{"formula": "C1 Ge7 Si8", "sg": "P1, #1", "case": "neutral silicon-on-germanium antisite (Si(Ge)) (site 2 of 4), 32-atom cell, μi = μi(pure element)", "xc": "optB88-vdW", "remark": "doubtful: it includes the strain energy of another functional's geometry", "E_f [eV]": -0.13}
{"formula": "Cd1 Mg2 O4 Zn1", "sg": "Pm, #6", "case": "neutral missing magnesium atom (v(Mg)) (site 2 of 2), 32-atom cell, μi = μi(pure element)", "xc": "r2SCAN", "E_f [eV]": 9.18}
{"formula": "Co2 Ni1 Si5 Ti1", "sg": "Imm2, #44", "case": "neutral missing titanium atom (v(Ti)), 36-atom cell, μi = μi(pure element)", "xc": "r2SCAN+rVV10", "remark": "doubtful: it includes the strain energy of another functional's geometry", "E_f [eV]": 3.03}
{"formula": "Pb3GeSi3C5", "sg": "P3m1", "case": "neutral Ge-on-Pb antisite (site 2 of 3), 36-atom cell, from the pure elements", "xc": "PBE", "E_f [eV]": -2.20}
{"formula": "Br1 Cl5 Rb1 Tl5", "sg": "Pmmm, #47", "case": "neutral bromine-on-chlorine antisite (Br(Cl)) (site 1 of 3), 24-atom cell, μi = μi(pure element)", "xc": "LDA", "E_f [eV]": 0.11}
{"formula": "C15 Laves phase BaPd2", "sg": "Fd-3m, #227", "case": "neutral missing palladium atom (v(Pd)), 24-atom supercell, Ba-rich conditions", "xc": "r2SCAN+rVV10", "remark": "doubtful: it includes the strain energy of another functional's geometry", "E_f [eV]": 0.73}
{"formula": "ordered In0.8Al0.2P", "sg": "Cm, #8", "case": "neutral missing phosphorus atom (v(P)) (site 2 of 5), 30-atom cell, μi = μi(pure element)", "xc": "r2SCAN", "E_f [eV]": 2.83}
{"formula": "N3 Ta1 Ti1 W1", "sg": "P3m1, #156", "case": "neutral oxygen in an interstitial position (O(i)), 24-atom cell, μi = μi(pure element)", "xc": "r2SCAN", "E_f [eV]": 3.58}
{"formula": "Bi3 Sb1 Te6", "sg": "Cm, #8", "case": "neutral missing bismuth atom (v(Bi)) (site 1 of 3), 30-atom cell, μi = μi(pure element)", "xc": "r2SCAN+D3(BJ)", "E_f [eV]": 2.65}
{"formula": "Bi1 F6 Li1", "sg": "R-3, #148", "case": "neutral missing lithium atom (v(Li)), 32-atom cell, μi = μi(pure element)", "xc": "PBE", "E_f [eV]": 7.66}
{"formula": "As1 Ga1", "case": "neutral missing arsenic atom (v(As)), 32-atom supercell, Ga-rich conditions", "xc": "SevenNet-0 (machine-learned potential)", "E_f [eV]": 1.90}
{"formula": "Lu1 Ni2 Si2", "sg": "I4/mmm, #139", "case": "neutral lutetium-on-nickel antisite (Lu(Ni)), biaxially strained by -1% in the (001) plane, supercell of 25 atoms, pure-element chemical potentials", "xc": "WC", "remark": "doubtful: it includes the strain energy of another functional's geometry", "E_f [eV]": 2.76}
{"formula": "ordered Sn0.3Ge0.3Si0.4", "sg": "Cm, #8", "case": "neutral missing germanium atom (v(Ge)) (next to 1 Ge and 3 Sn), 30-atom cell, μi = μi(pure element)", "xc": "PBEsol", "remark": "doubtful: it includes the strain energy of another functional's geometry", "E_f [eV]": 1.60}
{"formula": "ordered W0.5Mo0.5Se2", "sg": "P-6m2, #187", "case": "neutral missing tungsten atom (v(W)), 24-atom cell, μi = μi(pure element)", "xc": "MACE-MPA-0 (machine-learned potential)", "remark": "doubtful: it includes the strain energy of another functional's geometry", "E_f [eV]": 3.03}
{"formula": "ordered Ga0.8Al0.2As", "sg": "R3m, #160", "case": "neutral missing gallium atom (v(Ga)) (site 1 of 4), 40-atom cell, μi = μi(pure element)", "xc": "PBEsol", "remark": "doubtful", "E_f [eV]": 3.18}
{"formula": "C3 Si1 Ta1 Ti1", "sg": "Imm2, #44", "case": "neutral missing carbon atom (v(C)) (next to 2 Si and 2 Ta), 30-atom cell, μi = μi(pure element)", "xc": "PET-OMAD-S (machine-learned potential)", "E_f [eV]": 1.34}